{"formula": "gas-phase dissociative ionization e⁻ + CoMe(CO) → Co(CO) + CH3⁺ + 2 e⁻", "xc": "ωB97M-V//ωB97X-D3(BJ)", "remark": "not checked against measurements; spin-contaminated", "thermochemical threshold at 0 K [eV]": 12.54}
{"formula": "clean TiN(100)", "case": "reaction C5H4N* + H2O → pyridine + OH* at a full inhibitor layer of pyridine (bound by pyridine → C5H4N* + ½ H2; 4.5 per nm²), at a gas pressure of 10 Pa, in a 1.78 nm² simulation cell", "xc": "transition-state theory on optB88-vdW//r²SCAN+rVV10", "remark": "r2SCAN+rVV10 missed its lab check on layers' densities and losses", "log10 of the net rate per site in s⁻¹ at 150 °C, ignoring competing reactions": 4.1, "log10 of the net rate per site in s⁻¹ at 250 °C, ignoring competing reactions": 4.7, "log10 of the net rate per site in s⁻¹ at 350 °C, ignoring competing reactions": 4.7, "log10 of the net rate per site in s⁻¹ at 450 °C, ignoring competing reactions": 4.6}
{"formula": "BaMgGe", "sg": "P4/nmm", "case": "structure optimized with r2SCAN", "xc": "r²SCAN + Boltzmann transport with a constant mean free path", "remark": "not checked against measurements; its Fermi surface is small, so slight doping could change this greatly", "transverse orbital magnetoresistance Δρ/ρ at Bλ = 100 T nm (averaged over three axes) [%]": 3.2, "transverse orbital magnetoresistance Δρ/ρ at Bλ = 1000 T nm (averaged over three axes) [%]": 97, "longitudinal orbital MR ratio [ρ(B) − ρ(0)]/ρ(0) at Bℓ = 100 T nm, three-axis mean [%]": 0.86, "longitudinal orbital MR ratio [ρ(B) − ρ(0)]/ρ(0) at Bℓ = 1000 T nm, three-axis mean [%]": 6.8}
{"formula": "bare monoclinic HfO2(001)", "case": "Cl atom (bonded to Hf of the surface; accepting an H bond from O) of reacted HCl (split into Cl (on Hf) and H (on O)), coverage 0.95 per nm²", "xc": "PBEsol ΔSCF on r²SCAN+rVV10 geometries", "remark": "not checked against measurements; the surface is metastable, as it has a lower form; other products may be lower", "Cl 2p3/2 binding energy shift relative to Cl bonded to H in gas-phase HCl [eV]": -2.93}
{"formula": "wurtzite AlN with Ca on 8.33% of the cation sites and Si on 8.33% of the cation sites", "case": "(0001) film at -2% biaxial strain, one quasi-random Al40Ca4Si4N48 cell", "xc": "r²SCAN+rVV10", "remark": "not checked against measurements", "static dielectric constant in the c-plane, strain-clamped": 8.08, "clamped static relative permittivity along the c axis": 9.66}
{"formula": "amorphous SiBCN network in which 8% of the atoms are hydrogen (simulation cell Si28B24N54C8H10)", "case": "reaction B-N + HF → B-F + H-N of one molecule with one B-N bond, at a representative 1.46 Å B–N bond, with the attacked B coordinated by 3 N, and the leaving N by 1 B and 2 Si at 81° and 83° to that bond", "xc": "r²SCAN on r²SCAN+rVV10 geometries", "remark": "not checked against measurements; the glass is a bond-switching model; this glass's gap and easiest reactions may be those of defects", "reactant complex energy with respect to the isolated molecule and the empty glass [eV]": 0.95}
{"formula": "gas-phase reaction Rh(cod)Cp → Rh(cyclo[CH2CH2CHCHCH2CHCHCH]) + CpH", "case": "cod: 1,5-cyclooctadiene", "xc": "r²SCAN-D4//PBE0-D3(BJ)", "remark": "not checked against measurements; a ground state's spin is unsure", "ΔH_298K of reaction [kJ mol⁻¹]": 380.2}
{"formula": "amorphous In-Ga-Zn-O (In:Ga:Zn = 5:1:6)", "case": "In atom (neighbours O at 2.14, 2.16, 2.16, 2.17 and 2.27 Å; nearest metal Zn at 3.00 Å; 3.46 Å from the defect) at interstitial H (charge 0; as H on metal; nearest metals Zn at 1.8 Å, Zn at 1.8 Å, In at 2.1 Å, Zn at 2.9 Å and In at 3.5 Å)", "xc": "HSE06 on r²SCAN geometries", "remark": "a learned potential made the glass; the structure isn't a minimum in HSE06; this method's Ga and In couplings were 30 to 70% too small in two measured radicals; the isotropic part lacks core polarization; this form is never the stable one in HSE06", "isotropic hyperfine interaction with the indium-115 nucleus [MHz]": -43.9, "smallest-magnitude principal value of the ¹¹⁵In hyperfine tensor [MHz]": -43.6, "principal hyperfine parameter Aii of ¹¹⁵In (second largest in magnitude) [MHz]": -43.8, "strongest principal hyperfine coupling to the indium-115 nucleus [MHz]": -44.3}
{"formula": "gas-phase dissociative electron attachment e⁻ + SeMe(vinyl) → SeMe + C2H3⁻", "xc": "ωB97M-V//ωB97X-D3(BJ)", "remark": "not checked against measurements", "thermochemical threshold at 0 K [eV]": 2.38}
{"formula": "zinc-blende GaAs", "sg": "F-43m", "case": "Al migration by the vacancy mechanism, path: the lowest for long-range travel, on Ga's site, paired with a vacancy of Ga, charge -3", "xc": "HSE06 hybrid DFT", "remark": "a rival form or path lies close; the same calculation in r2SCAN missed its lab check", "migration volume (positive if pressure raises the barrier) [Å^3]": 1.0, "minimum ∂Em/∂ε_biax over orientations, (001) plane, tensile strain positive [meV/%]": -48, "strain derivative of the migration barrier for biaxial strain in the (001) plane (tensile positive), maximum over orientations [meV/%]": 81, "lowest (signed) strain coefficient of the migration energy among orientations, under uniaxial tension along [110] [meV/%]": -26, "maximum strain derivative of the migration barrier over orientations, uniaxial stress along [110] (tensile strain positive) [meV/%]": 54}
{"formula": "the gas-phase dissociative ionization e⁻ + H3PO3 → HOPHO⁺ + OH + 2 e⁻", "case": "parent molecule: phosphonic acid", "xc": "ωB97M-V//ωB97X-D3(BJ)", "remark": "not checked against measurements", "thermochemical threshold at 0 K [eV]": 13.28}
{"formula": "O vacancy with added F near the interface of HfO2/SiO2 on Si0.75Ge0.25(001) strained to Si", "case": "within the amorphous SiO2 network, 0.1 Å beyond interface 1, where the upper (001) surface of Si0.75Ge0.25 joins it", "xc": "HISS", "remark": "one site in one model; a metastable level in HSE06; the same calculation in HSE06 missed its lab check", "Et − Ev (+1/0), Si0.75Ge0.25 [eV]": 0.91, "Et − Ev (0/-1), Si0.75Ge0.25 [eV]": 0.64}
{"formula": "Si(110) with adsorbed H covering the rest of the surface", "case": "loss peak (mostly the Si-H stretch of SiH bonded to three Si) in the infrared difference spectrum (after less before, reacting groups only, field normal to the surface, 20 cm-1 line width) of the step AsH3(g) → AsH2* + H* (at two bonded surface atoms (bare Si and bare Si)), in-plane cell area of 1.3 nm²", "xc": "r²SCAN+rVV10", "remark": "the product may have lower forms", "harm. freq. [cm^-1]": 2140}
{"formula": "gas-phase negative ion formation via e⁻ + SO2I2 → SOI2 + O⁻", "xc": "PBE0-D3(BJ)//ωB97X-D3(BJ)", "remark": "not checked against measurements", "thermochemical threshold at 0 K [eV]": 2.60}
{"formula": "bare Ru(0001) versus hydroxylated monoclinic ZrO2(-111), with 4.5 bridging OH per nm²", "case": "initial uptake of (1-ethyl-1,4-cyclohexadiene)(ethylbenzene)ruthenium with no inhibitor, precursor at 10 Pa", "xc": "transition-state theory on optB88-vdW//r²SCAN+rVV10 (no better than guessing on published processes)", "remark": "r2SCAN+rVV10 missed its lab check on sticking probabilities; first steps on ideal surfaces, not a film's selectivity; the limits are for a further step that takes 1 s or no time; this approach missed its lab check on selectivity; uptake on Ru(0001) may be too high; uptake on ZrO2 may be too low", "lower bound on the base-10 logarithm of the uptake rate on Ru(0001) relative to ZrO2 at 150 °C": 7.6, "lower bound on the base-10 logarithm of the uptake rate on Ru(0001) relative to ZrO2 at 250 °C": 7.3, "lower bound on the base-10 logarithm of the uptake rate on Ru(0001) relative to ZrO2 at 350 °C": 7.1, "upper limit of the common logarithm of the uptake rate on Ru(0001) divided by that on ZrO2, 150 °C": 12.4, "upper limit of the common logarithm of the uptake rate on Ru(0001) divided by that on ZrO2, 250 °C": 13.8, "upper limit of the common logarithm of the uptake rate on Ru(0001) divided by that on ZrO2, 350 °C": 14.1}
{"formula": "Ruddlesden-Popper Sr2TiO4 with 4 Sr replaced by Ba per 4 formula units", "case": "lowest arrangement found, stress-free, space group P4/nmm, the ideal Ruddlesden-Popper cell's axes a ≤ b", "xc": "DFT (PBEsol)", "remark": "the same calculation in PBEsol on the r2SCAN+rVV10 structure missed its lab check", "high-frequency dielectric constant along a": 5.25, "high-frequency dielectric constant along b": 5.25, "electronic (ion-clamped) permittivity along c": 4.94}